Q: What does HSE give for Au<sub>2</sub>SiS<sub>3</sub> (space group P-1)?
A: The calculated smallest direct gap is 3.35 eV.

Task: estimate the r²SCAN result for orthorhombic-I ZrO2 (space group Pbca).
Answer: elongation ratio of the Wulff shape 1.02, equilibrium crystal shape (ECS) flatness 1, fraction of the Wulff shape covered by the predominant {hkl} family 89 %, ⟨γ⟩_Wulff 1.29 J m⁻², formation energy of a 5 nm nanoparticle -3.603 eV per atom and particle sphericity from the Wulff construction 0.88
Experiment gives ZrO2 (monoclinic, P21/c) a mean surface energy of 3.4 J/m² (surface enthalpy, anhydrous surface, averaged over facets, calorimetry on nanoparticles).

Task: estimate the r²SCAN result for Ca3Ag4ZnAs4S12 (space group R3).
Answer: magnetic moment per atom 0.00 Bohr magnetons per atom

Q: What does r²SCAN give for BiPtSe (space group P213)?
A: The shear elastic modulus is 36 GPa and the Young's modulus is 95 GPa.

Task: estimate the RPBE result for a CaLaCoNiAl<sub>4</sub>(001) slab (space group P2<sub>1</sub>/m).
Answer: DFT-RPBE adsorption energy E<sub>ad</sub> of molecularly adsorbed N<sub>2</sub> -0.51 eV

Q: What does r²SCAN give for Ta<sub>8</sub>SbSe (space group P4)?
A: The ⟨γ⟩_Wulff is 0.63 J m⁻², the fraction of the Wulff shape covered by the predominant {hkl} family is 78 %, the equilibrium crystal shape (ECS) flatness is 6.45, the elongation ratio of the Wulff shape is 1, the particle sphericity from the Wulff construction is 0.54 and the formation energy of a 5 nm nanoparticle is 0.002 eV per atom.

Task: estimate the r²SCAN result for MgZr2TiC2N2 (space group R-3m).
Answer: incompressibility 212 GPa

Q: What does r²SCAN give for the scandium zirconium tin nitride ScZr<sub>6</sub>Sn<sub>2</sub>N<sub>6</sub> (space group R-3m)?
A: The magnetic moment per atom is 0.00 Bohr magnetons per atom.

Task: estimate the r²SCAN result for a neutral Y vacancy in Y2AgSi3 (space group P6/mmm) (Y-rich).
Answer: formation energy E<sub>f</sub> 3.52 eV

Q: What does r2SCAN+rVV10 give for the (001) surface of thulium zirconium sulfide Tm<sub>2</sub>ZrS<sub>5</sub> (space group Pnma) (against: TiO2) (remark: 4f levels left out)?
A: The ionization energy (IE) calculated with a semilocal XC functional is 6.34 eV and the electron affinity at the semilocal level is 4.76 eV.

Task: estimate the r²SCAN result for the yttrium nickel rhodium antimonide Y<sub>3</sub>Ni<sub>2</sub>RhSb<sub>3</sub> (space group Imm2).
Answer: incompressibility 100 GPa

Task: estimate the GGA-PBEsol result for PbLa<sub>2</sub>Sb<sub>2</sub>Te<sub>2</sub>Se (space group P4/nmm).
Answer: volume per atom 29.6 Å³ per atom